Calculated properties

| Compound | measured | Functional | Vickers hardness (empirical estimate) [GPa] | Longitudinal speed of sound in a polycrystal [km/s] | Transverse speed of sound in a polycrystal [km/s] | Elastic Debye temperature [K] |
|---|---|---|---|---|---|---|
| cubic GaSb | microindentation hardness = 469 kgf/mm², longitudinal speed of sound = 4.3 km/s, transverse speed of sound = 2.52 km/s, Debye temperature = 266 K (zincblende, 300 K) | PBE+D3(BJ) | 4.500 | 4.034 | 2.341 | 251.1 |